## LiFeSi2O6 (P21)
r²SCAN+U results
maximum on-site magnetic moment: 3.87 Bohr magnetons
saturation magnetic polarisation Js: 0.00 T
energetic preference for ferromagnetism over the lowest-lying alternative ordering: -26 meV per magnetic atom

## NaCr3O8 (No. 12)
r²SCAN results
maximum on-site magnetic moment: 2.24 Bohr magnetons
saturation magnetic polarisation Js: 0.00 T
energetic preference for ferromagnetism over the lowest-lying alternative ordering: -9.9 meV per magnetic atom

## Mn2RuPt (No. 225)
GGA-PBE results
maximum on-site magnetic moment: 3.43 Bohr magnetons
saturation magnetic polarisation Js: 0.00 T
magnitude of the spin polarisation P at the Fermi energy: 0.0 %
energetic preference for ferromagnetism over the lowest-lying alternative ordering: -74 meV per magnetic atom

## K4CuAs2 (R-3m)
GGA-PBE results
maximum on-site magnetic moment: 0.15 Bohr magnetons
saturation magnetic polarisation Js: 0.04 T
magnitude of the spin polarisation P at the Fermi energy: 74 %
energetic preference for ferromagnetism over the lowest-lying alternative ordering: 0.0 meV per magnetic atom

## CrZrOF5 (No. 1)
r²SCAN+U results
maximum on-site magnetic moment: 2.33 Bohr magnetons
saturation magnetic polarisation Js: 0.00 T
energetic preference for ferromagnetism over the lowest-lying alternative ordering: -3 meV per magnetic atom

## Sc3Mg (No. 194)
GGA-PBE results
maximum on-site magnetic moment: 0.18 Bohr magnetons
saturation magnetic polarisation Js: 0.10 T
magnitude of the spin polarisation P at the Fermi energy: 13 %
energetic preference for ferromagnetism over the lowest-lying alternative ordering: 0.0 meV per magnetic atom

## CeYNp2O6 (Pm)
r²SCAN results
maximum on-site magnetic moment: 3.28 Bohr magnetons
saturation magnetic polarisation Js: 0.70 T
energetic preference for ferromagnetism over the lowest-lying alternative ordering: 1 meV per magnetic atom

## yavapaiite (KFe(SO4)2)
r²SCAN results
maximum on-site magnetic moment: 3.95 Bohr magnetons
saturation magnetic polarisation Js: 0.00 T
energetic preference for ferromagnetism over the lowest-lying alternative ordering: -15 meV per magnetic atom